HSE06 run on Pb2SeTe (I41/amd) finished: lattice constant a = 6.366 Å, lattice constant c = 12.67 Å, density = 8.032 g/cm³, mean distance to the nearest neighbour = 3.083 Å, shortest distance between two atoms = 3.049 Å